compound	symmetry	case	theory	remark	result	experimental value
VNICl3	-	two-dimensional crystal	HISS	-	calculated widest DOS gap near the Fermi level EF 3.141 eV; calculated electronic gap between occupied and empty levels 3.141 eV	-
Ba4HfO6	R-3c, No. 167	Sr_Ba (6-fold site), 1-in-16 replacement	r²SCAN	-	energy of substitution -0.65 eV	-
Ta2Mn3Ge	R-3m, No. 166	V_Ge×, 24 atoms per supercell	HSE12s	-	electronic DOS in a window of about ±0.4 eV centered on the Fermi energy 0.622 states/eV per atom; spin polarization near EF 9.93 %; net μ_spin per cell 41.27 Bohr magnetons; maximum atom-resolved spin moment 4.019 Bohr magnetons	-
silicon carbide	Amm2, No. 38	Si_C× (next to 2 C), 48 atoms per supercell	DD-r2SCANH	-	calculated widest DOS gap near the Fermi level EF 1.138 eV; calculated electronic gap between occupied and empty levels 1.138 eV	undoped SiC (4H, P63mc): band gap = 3.25 eV (300 K)
PbFe2SnO6	Pmn21, No. 31	-	GGA-PBEsol	not the ground state	a-axis lattice constant 7.592 Å; b 5.523 Å; unit cell dimension c 5.315 Å; density 7.951 g/cm3; average nearest-neighbor distance ⟨dNN⟩ 1.993 Å; closest atom–atom distance 1.896 Å	-
Cu2ZnSiS3Te	Cc, No. 9	-	vdW-DF	doubtful: it includes the strain energy of another functional's geometry	formation energy from the elements -0.41 eV atom⁻¹	-
MgHg2Zn5S8	P3m1	Sb substituting for Zn (site 4 of 5), 1 in 15	WC	doubtful: it includes the strain energy of another functional's geometry	energy of substitution 2.86 eV	-
YCoAl2	Cmcm, No. 63	(001)-oriented surface, 7.0 Å thin film	r2SCAN+rVV10+SOC	-	electronic DOS in a window of about ±0.2 eV centered on the Fermi energy 0.516 states/eV per atom	-